Compound & System & Functional & Remark & Initial-state O 1s core-level binding energy shift relative to the O average in the defect-free film [eV] & ΔE_B(O 1s, initial state) with respect to the same site in the defect-free cell [eV] \\
\hline
amorphous oxide with a metal composition of In:Ga:Zn = 1:4:1 & O atom (bonded to 1 In and 2 Ga; 3.84 Å from the defect) at interstitial H (charge -1; as H on metal; nearest metals In at 1.8 Å, Ga at 2.2 Å, Ga at 2.5 Å, Ga at 2.7 Å and In at 2.8 Å) & r2SCAN & not checked against measurements; a learned potential made the glass; usually not the lowest form at this charge; includes a lasting rearrangement of the glass; without the cell's charged background, about 0.2 eV higher per unit of positive charge; with the core hole its sign may differ & -0.21 & 0.00 \\
amorphous oxide with a metal composition of In:Ga:Zn = 3:1:2 & O atom (bonded to 3 In and 1 Zn; 3.52 Å from the defect) at an O vacancy with one H 2.3 Å away (charge -1; as H on metal; the missing O was bonded to 3 In and 1 Ga; the metals nearest to the vacant site are Ga at 1.8 Å, In at 2.1 Å, In at 2.3 Å, In at 2.7 Å and Zn at 3.0 Å) & r2SCAN & not checked against measurements; a learned potential made the glass; the structure isn't a minimum in HSE06; it may ionize in a larger cell; metals trap two of the electrons, and in HSE06 such forms are almost never as stable as charge +1; without the cell's charged background, about 0.2 eV higher per unit of positive charge; with the core hole its sign may differ & 0.21 & -0.01 \\
amorphous InGaZnO4 of low density (4.75 g/cm³) & O atom (bonded to 1 In, 1 Ga and 1 Zn; to 2 In, 1 Ga and 1 Zn without the defect; 3.11 Å from the defect) at two interstitial H from a split H2 (charge 0; as one H on metal and a hydroxyl; the metals nearest to either H are In at 1.7 Å, Zn at 2.4 Å, Zn at 2.4 Å, In at 2.8 Å and Zn at 3.4 Å) & r2SCAN & not checked against measurements; a learned potential made the glass; the structure isn't a minimum in HSE06; with the core hole its sign may differ & 0.87 & 0.32 \\
amorphous Ga₂O₃ (a-Ga₂O₃) & O atom (bonded to 3 Ga; 2.65 Å from the defect) at an O vacancy with one H 2.6 Å away (charge -1; as H on metal; the missing O was bonded to 4 Ga; the metals nearest to the vacant site are Ga at 1.5 Å, Ga at 1.8 Å, Ga at 2.3 Å, Ga at 2.3 Å and Ga at 3.3 Å) & r2SCAN & not checked against measurements; a learned potential made the glass; metals trap two of the electrons; without the cell's charged background, about 0.2 eV higher per unit of positive charge; with the core hole its sign may differ & -0.60 & -0.33 \\
amorphous In-Ga-Zn oxide (In:Ga:Zn = 1:2:1) & O atom (bonded to 1 In and 2 Ga; to 2 Ga without the defect; 3.12 Å from the defect) at an O vacancy (charge +2; the missing O was bonded to 1 In and 2 Zn; nearest metals Zn at 2.0 Å, In at 2.0 Å, Zn at 2.1 Å, Ga at 3.5 Å and In at 3.7 Å) & r2SCAN & not checked against measurements; a learned potential made the glass; includes a lasting rearrangement of the glass; without the cell's charged background, about 0.2 eV higher per unit of positive charge; with the core hole its sign may differ & 0.36 & 0.14 \\
amorphous oxide with a metal composition of In:Ga:Zn = 2:3:1 & O atom (bonded to 3 In and 1 Ga; 2.85 Å from the defect) at an O vacancy holding one H (charge -1; as H on metal; the missing O was bonded to 2 In and 2 Ga; nearest metals In at 1.6 Å, In at 2.1 Å, Ga at 2.2 Å, Ga at 2.3 Å and Zn at 3.4 Å) & r2SCAN & not checked against measurements; a learned potential made the glass; metals trap two of the electrons, and in HSE06 such forms are almost never as stable as charge +1; without the cell's charged background, about 0.2 eV higher per unit of positive charge; with the core hole its sign may differ & -0.26 & -0.11 \\
Ga-Zn-O in the amorphous phase (Ga:Zn at. ratio 2:1) & O atom (bonded to 1 Ga and 3 Zn; 3.51 Å from the defect) at interstitial H (charge +1; as a hydroxyl; nearest metals Ga at 2.4 Å, Zn at 2.5 Å, Ga at 2.6 Å, Ga at 3.0 Å and Ga at 3.1 Å) & r2SCAN & not checked against measurements; a learned potential made the glass; without the cell's charged background, about 0.2 eV higher per unit of positive charge; with the core hole its sign may differ & 0.56 & 0.15 \\
amorphous oxide with a metal composition of In:Ga:Zn = 1:3:6 & O atom (bonded to 2 In and 1 Zn; to 3 In and 1 Zn without the defect; 3.63 Å from the defect) at interstitial H (charge -1; as a hydroxyl; nearest metals Zn at 2.5 Å, Zn at 2.6 Å, In at 2.7 Å, In at 2.8 Å and In at 3.1 Å) & r2SCAN & not checked against measurements; a learned potential made the glass; metals trap two of the electrons, and in HSE06 such forms are almost never as stable as charge +1; without the cell's charged background, about 0.2 eV higher per unit of positive charge; with the core hole its sign may differ & -0.30 & 0.03 \\
amorphous Ga-Zn oxide (Ga:Zn = 5:1) & O atom (bonded to 3 Ga and 1 Zn; to 3 Ga without the defect; 3.50 Å from the defect) at an O vacancy holding one H (charge +1; as H on metal; the missing O was bonded to 3 Ga; nearest metals Ga at 1.6 Å, Ga at 2.0 Å, Ga at 3.0 Å, Ga at 3.1 Å and Zn at 3.3 Å) & r2SCAN & not checked against measurements; a learned potential made the glass; includes a lasting rearrangement of the glass; without the cell's charged background, about 0.2 eV higher per unit of positive charge; with the core hole its sign may differ & 0.46 & 0.23 \\
amorphous oxide with a metal composition of In:Ga:Zn = 3:1:1 & O atom (bonded to 2 In, 1 Ga and 1 Zn; 3.85 Å from the defect) at interstitial H (charge +1; as a hydroxyl; nearest metals Zn at 2.3 Å, In at 2.6 Å, In at 2.6 Å, In at 2.6 Å and In at 3.0 Å) & r2SCAN & not checked against measurements; a learned potential made the glass; the structure isn't a minimum in HSE06; includes a lasting rearrangement of the glass; without the cell's charged background, about 0.2 eV higher per unit of positive charge; with the core hole its sign may differ & 0.26 & 0.06 \\
In-Ga-O in the amorphous phase (In:Ga at. ratio 1:2) & O atom (bonded to 1 In and 2 Ga; 3.01 Å from the defect) at an O vacancy (charge 0; the missing O was bonded to 1 In and 2 Ga; nearest metals In at 1.7 Å, Ga at 1.8 Å, Ga at 2.8 Å, Ga at 3.1 Å and In at 3.3 Å) & r2SCAN & not checked against measurements; a learned potential made the glass; includes a lasting rearrangement of the glass; with the core hole its sign may differ & 0.06 & -0.17 \\
amorphous oxide with a metal composition of In:Ga:Zn = 2:1:2 & O atom (bonded to 2 In and 1 Ga; 2.15 Å from the defect) at interstitial H (charge +1; as a hydroxyl; nearest metals Ga at 2.4 Å, Zn at 2.4 Å, Ga at 2.9 Å, Zn at 3.0 Å and In at 3.3 Å) & r2SCAN & not checked against measurements; a learned potential made the glass; without the cell's charged background, about 0.2 eV higher per unit of positive charge; with the core hole its sign may differ & 0.64 & 0.23 \\
amorphous In-Ga oxide (In:Ga = 2:1) & O atom (bonded to 1 In and 2 Ga; 2.31 Å from the defect) at an O vacancy (charge +2; the missing O was bonded to 3 In and 1 Ga; nearest metals In at 2.4 Å, Ga at 2.5 Å, In at 2.5 Å, In at 2.6 Å and Ga at 3.3 Å) & r2SCAN & not checked against measurements; a learned potential made the glass; includes a lasting rearrangement of the glass; without the cell's charged background, about 0.2 eV higher per unit of positive charge; with the core hole its sign may differ & 0.37 & 0.53 \\
In-Zn-O in the amorphous phase (In:Zn at. ratio 1:5) & O atom (bonded to 1 In and 3 Zn; 3.75 Å from the defect) at interstitial H (charge -1; as a hydroxyl; nearest metals Zn at 2.3 Å, Zn at 2.3 Å, Zn at 2.6 Å, In at 2.6 Å and In at 2.6 Å) & r2SCAN & not checked against measurements; a learned potential made the glass; metals trap two of the electrons, and in HSE06 such forms are almost never as stable as charge +1; without the cell's charged background, about 0.2 eV higher per unit of positive charge; with the core hole its sign may differ & -0.20 & 0.01 \\
In-Zn-O in the amorphous phase (In:Zn at. ratio 2:1) & O atom (bonded to 2 In and 2 Zn; 2.93 Å from the defect) at interstitial H (charge +1; as a hydroxyl; nearest metals Zn at 2.3 Å, Zn at 2.4 Å, In at 2.7 Å, Zn at 2.9 Å and In at 2.9 Å) & r2SCAN & not checked against measurements; a learned potential made the glass; without the cell's charged background, about 0.2 eV higher per unit of positive charge; with the core hole its sign may differ & -0.14 & 0.01 \\
amorphous In-Ga-Zn oxide (In:Ga:Zn = 3:2:1) & O atom (of a hydroxyl; neighbours Ga at 2.07 Å (which has 4 O), In at 2.20 Å (6 O), In at 2.26 Å (7 O); H at 0.979 Å; 0.98 Å from the defect) at interstitial H (charge -1; as a hydroxyl; nearest metals Ga at 2.6 Å, Ga at 2.6 Å, In at 2.6 Å, Ga at 2.6 Å and In at 2.7 Å) & r2SCAN & not checked against measurements; a learned potential made the glass; it may ionize in a larger cell; metals trap two of the electrons, and in HSE06 such forms are almost never as stable as charge +1; without the cell's charged background, about 0.2 eV higher per unit of positive charge; with the core hole its sign may differ & 0.65 & 0.81 \\